Calculated properties

| formula | system | functional | remark | result |
|---|---|---|---|---|
| gaseous CH3I | name: iodomethane | CCSD(T)//ωB97X-D3(BJ) | - | IP_vert 9.43 eV; IP_ad 9.36 eV |
| gaseous RuO3F | name: fluorotrioxoruthenium | ωB97M-V//ωB97X-D3(BJ) | not checked against measurements; unsure, as CCSD(T) disagrees; the double hybrid and the other functionals disagree | IP_vert 10.99 eV; IP_ad 10.62 eV; vertical photodetachment energy of the anion 4.02 eV |
| gaseous ZrCpH3 | name: (cyclopentadienyl)trihydridozirconium | CCSD(T)//ωB97X-D3(BJ) | not checked against measurements | IP_vert 9.76 eV; adiabatic ionisation potential (AIP) for forming the rearranged cation 7.29 eV; vertical EA 0.29 eV; adiabatic EA 0.66 eV; vertical photodetachment energy of the anion 0.88 eV |
| gaseous SrBr | name: strontium monobromide | r²SCAN-D4//ωB97X-D3(BJ) | not checked against measurements | IP_vert 5.54 eV; IP_ad 5.51 eV; vertical EA 0.98 eV; adiabatic EA 1.04 eV; vertical photodetachment energy of the anion 1.04 eV |
| gaseous HfCp2(OH)2 | name: bis(cyclopentadienyl)dihydroxohafnium | r²SCAN-D4//ωB97X-D3(BJ) | not checked against measurements | IP_vert 7.92 eV; IP_ad 7.46 eV |
| gaseous YCl2(SMe) | name: dichloro(methanethiolato)yttrium | r²SCAN-D4//ωB97X-D3(BJ) | not checked against measurements | IP_vert 9.21 eV; IP_ad 8.50 eV; vertical EA 1.27 eV; adiabatic EA 1.40 eV; vertical photodetachment energy of the anion 1.52 eV |
| gaseous TiBr3 | name: titanium tribromide | B2GP-PLYP-D3(BJ)//ωB97X-D3(BJ) | - | IP_vert 8.45 eV |
| gaseous GeH(OMe)3 | name: trimethoxygermane | r²SCAN-D4//ωB97X-D3(BJ) | not checked against measurements | IP_vert 9.37 eV; IP_ad 9.16 eV |